First-principles data

formula; symmetry; system; theory; result
MoN2; P63/mmc; +2.4% uniaxial strain along [1-100], other dimensions held; r2SCAN meta-GGA; "average nearest-neighbor distance 1.624 Å; shortest N nearest-neighbour distance 1.387 Å; maximum distance from N to its first-shell neighbors 1.387 Å"
Ga2SnTe4 (gallium tin telluride); No. 12; on the lattice of Ga2GeTe4; GGA-PBEsol; "average nearest-neighbor distance 2.748 Å; mean bond length between the Sn site and its 6 nearest neighbours 2.990 Å"
intermetallic NbCoMo4; No. 35; on the lattice of NbWMo4; r2SCAN meta-GGA; "average nearest-neighbor distance 2.696 Å; mean bond length between the Co site and its 8 nearest neighbours 2.700 Å"
intermetallic Ag4AuSn; No. 5; -3.6% uniaxial strain along [001], other dimensions held; r2SCAN meta-GGA; "average nearest-neighbor distance 2.835 Å; shortest Ag nearest-neighbour distance 2.834 Å; maximum distance from Ag to its first-shell neighbors 3.006 Å"
Hf3Se4Te2; No. 12; -4.5% biaxial strain in the (100) plane, other dimensions held; r2SCAN+D3(BJ); "average nearest-neighbor distance 2.677 Å; shortest Se nearest-neighbour distance 2.627 Å; maximum distance from Se to its first-shell neighbors 2.658 Å"
SrFe2SiP; I4mm; on the lattice of CaFe2SiP; r2SCAN meta-GGA; "average nearest-neighbor distance 2.359 Å; mean bond length between the Sr site and its 22 nearest neighbours 3.266 Å"
AuAl; P213; on the lattice of PtAl; r2SCAN meta-GGA; "average nearest-neighbor distance 2.538 Å; mean bond length between the Au site and its 7 nearest neighbours 2.609 Å"
Ti2NbTe2 (titanium niobium telluride); No. 139; on the lattice of Hf2NbTe2; rVV10; "average nearest-neighbor distance 2.915 Å; mean bond length between the Ti site and its 9 nearest neighbours 2.986 Å"
BaCu3O4 (barium copper oxide); No. 65; +4.5% uniaxial strain along [001], other dimensions held; r2SCAN meta-GGA; "average nearest-neighbor distance 2.041 Å; maximum distance from Cu to its first-shell neighbors 1.937 Å"
Na2MoO2Se2; No. 15; on the lattice of Na2MoO2S2; GGA-PBEsol; "average nearest-neighbor distance 2.086 Å; average distance from the Se site to its first coordination shell 2.339 Å"
NaAcSbH; No. 187; +2% uniaxial strain along [0001], other dimensions held; HSE06 hybrid DFT; "average nearest-neighbor distance 2.578 Å; shortest Sb nearest-neighbour distance 2.797 Å; maximum distance from Sb to its first-shell neighbors 2.797 Å"
Ge2SSeTe2; No. 156; on the lattice of Hf2SSeTe2; rVV10; "average nearest-neighbor distance 2.778 Å; average distance from the Ge site to its first coordination shell 2.877 Å"